Relaxed structures from a DFT study of Si on Ga's site next to Te on P's site in GaP (F-43m)

They can include metastable forms, forms that only their symmetry keeps from distorting, and reference structures, such as a clean host or a free molecule. Many lattices were held, and may come from another functional. Learned potentials proposed many of the starting structures, and made any amorphous part.

A supercell with the defect (107 Ga, 107 P, 1 Si and 1 Te atoms, charge +1, net moment 1 μB), relaxed in HSE06:
216
Lattice="0 0 16.3558 0 16.3559 0 -16.3559 0 0" pbc="T T T"
Ga -10.896 0.003 0.001
Ga -5.453 0.001 0.001
Ga -13.622 2.72 0.004
Ga -8.181 2.718 0.001
Ga -10.898 5.444 0.004
Ga -5.468 10.9 0.003
Ga -8.179 13.632 0.001
Ga -2.723 13.646 0.003
P -14.988 1.359 1.365
P -9.536 1.358 1.366
P -4.089 1.361 1.365
P -12.249 4.071 1.363
P -6.823 4.075 1.369
P -1.361 4.073 1.365
P -14.963 6.786 1.374
P -9.537 6.81 1.365
P -4.125 6.788 1.364
P -12.25 9.539 1.365
P -6.823 9.54 1.364
P -14.966 12.303 1.364
P -9.539 12.267 1.365
P -4.112 12.29 1.352
P -12.253 15.001 1.369
P -6.821 14.999 1.362
P -1.362 15.002 1.364
Te -1.247 9.425 1.479
Ga -13.624 0.001 2.73
Ga -8.178 0 2.732
Ga -2.728 0.003 2.732
Ga -16.347 2.713 2.735
Ga -10.892 2.715 2.732
Ga -5.447 2.724 2.73
Ga -13.597 5.419 2.75
Ga -8.178 5.446 2.73
Ga -2.73 5.437 2.7
Ga -10.891 8.169 2.735
Ga -5.471 8.179 2.725
Ga -13.615 10.908 2.7
Ga -8.181 10.906 2.732
Ga -10.902 13.625 2.73
Ga -5.47 13.648 2.733
Ga -0.001 13.649 2.725
Ga -2.847 11.025 2.847
Si -15.948 7.77 3.134
P -12.261 1.358 4.093
P -6.811 1.363 4.092
P -1.361 1.359 4.093
P -14.986 4.076 4.095
P -9.536 4.083 4.093
P -4.077 4.093 4.093
P -12.253 6.809 4.095
P -6.815 6.811 4.093
P -1.352 6.786 4.118
P -14.963 9.53 4.118
P -9.537 9.539 4.093
P -4.125 9.54 4.116
P -12.27 12.255 4.093
P -6.819 12.269 4.093
P -1.362 12.303 4.116
P -14.989 14.993 4.093
P -9.541 14.99 4.092
P -4.091 14.997 4.093
Ga -16.352 0.001 5.458
Ga -5.454 0.002 5.458
Ga -13.622 2.715 5.46
Ga -8.174 2.723 5.457
Ga -2.721 2.72 5.46
Ga -16.332 5.419 5.485
Ga -10.893 5.444 5.46
Ga -5.448 5.451 5.453
Ga -13.597 8.154 5.485
Ga -8.178 8.174 5.458
Ga -2.73 8.204 5.466
Ga -10.898 10.899 5.46
Ga -5.479 10.912 5.481
Ga -0.025 10.908 5.466
Ga -13.629 13.626 5.453
Ga -8.18 13.632 5.458
Ga -2.734 13.657 5.481
Ga -10.901 16.352 5.457
P -14.988 1.358 6.821
P -9.538 1.361 6.817
P -4.088 1.361 6.818
P -12.263 4.085 6.818
P -6.809 4.088 6.816
P -1.362 4.071 6.833
P -14.987 6.809 6.828
P -9.536 6.81 6.821
P -4.077 6.811 6.811
P -12.249 9.54 6.833
P -6.823 9.535 6.829
P -1.361 9.539 6.831
P -14.989 12.255 6.811
P -9.539 12.266 6.818
P -4.091 12.269 6.822
P -12.265 14.987 6.816
P -6.815 14.993 6.818
P -1.357 15.001 6.829
Ga -8.177 -0.001 8.181
Ga -2.725 0.003 8.186
Ga -16.35 2.715 8.189
Ga -10.9 2.723 8.181
Ga -5.45 2.723 8.18
Ga -13.622 5.444 8.189
Ga -8.174 5.446 8.181
Ga -2.721 5.444 8.184
Ga -16.347 8.169 8.191
Ga -10.893 8.172 8.189
Ga -5.447 8.173 8.179
Ga -13.622 10.899 8.184
Ga -8.181 10.903 8.186
Ga -2.731 10.909 8.188
Ga -16.351 13.625 8.179
Ga -10.901 13.628 8.18
Ga -5.455 13.633 8.184
Ga -13.624 16.352 8.181
P -12.264 1.361 9.543
P -6.813 1.361 9.543
P -1.359 1.358 9.546
P -14.988 4.083 9.545
P -9.538 4.086 9.543
P -4.088 4.086 9.543
P -12.261 6.81 9.545
P -6.811 6.811 9.54
P -1.361 6.81 9.544
P -14.988 9.539 9.544
P -9.536 9.537 9.546
P -4.089 9.539 9.543
P -12.264 12.266 9.543
P -6.815 12.267 9.543
P -1.36 12.267 9.543
P -14.989 14.99 9.54
P -9.539 14.991 9.543
P -4.089 14.993 9.543
Ga -16.349 0 10.903
Ga -10.9 -0.001 10.905
Ga -5.452 -0.001 10.905
Ga -13.624 2.723 10.908
Ga -8.177 2.722 10.905
Ga -2.725 2.718 10.9
Ga -16.352 5.446 10.903
Ga -10.901 5.446 10.908
Ga -5.454 5.445 10.902
Ga -13.624 8.174 10.903
Ga -8.178 8.171 10.903
Ga -2.728 8.172 10.9
Ga -16.35 10.906 10.9
Ga -10.896 10.903 10.9
Ga -5.453 10.903 10.902
Ga -13.623 13.632 10.902
Ga -8.176 13.63 10.905
Ga -2.725 13.632 10.902
P -14.989 1.363 12.27
P -9.539 1.361 12.268
P -4.089 1.361 12.267
P -12.265 4.088 12.273
P -6.814 4.086 12.267
P -1.357 4.075 12.258
P -14.989 6.811 12.267
P -9.541 6.811 12.27
P -4.091 6.811 12.263
P -12.253 9.535 12.258
P -6.821 9.541 12.26
P -1.362 9.54 12.258
P -14.989 12.269 12.263
P -9.538 12.267 12.267
P -4.089 12.267 12.265
P -12.264 14.993 12.267
P -6.813 14.992 12.268
P -1.363 14.999 12.26
Ga -13.623 0.002 13.627
Ga -8.176 -0.001 13.629
Ga -2.725 0.001 13.628
Ga -16.351 2.724 13.634
Ga -10.901 2.723 13.631
Ga -5.455 2.719 13.627
Ga -8.18 5.446 13.627
Ga -2.734 5.423 13.602
Ga -13.629 5.451 13.633
Ga -10.902 8.173 13.634
Ga -5.47 8.17 13.612
Ga -0.001 8.179 13.611
Ga -13.601 10.912 13.602
Ga -8.179 10.903 13.628
Ga -2.723 10.9 13.613
Ga -16.348 13.648 13.612
Ga -10.897 13.633 13.627
Ga -5.452 13.63 13.63
P -12.264 1.361 14.994
P -6.815 1.361 14.993
P -1.36 1.361 14.993
P -14.989 4.093 15.005
P -9.539 4.086 14.994
P -4.091 4.082 14.99
P -12.27 6.811 15.005
P -6.819 6.811 14.99
P -1.362 6.788 14.957
P -14.965 9.54 14.956
P -9.539 9.539 14.993
P -4.112 9.552 14.969
P -12.259 12.269 14.99
P -6.816 12.267 14.992
P -1.374 12.29 14.969
P -14.989 14.997 14.99
P -9.538 14.993 14.993
P -4.089 14.995 14.992
Ga -2.847 8.056 16.235
Ga -16.234 11.025 16.235
Ga -5.479 5.423 16.347
Ga -13.601 13.657 16.347
Ga -16.35 0.003 16.354
Ga -2.731 2.716 16.351
Ga -0.026 5.437 16.352
Ga -13.615 8.204 16.352
Ga -8.181 8.172 16.354
Ga -10.894 10.909 16.351
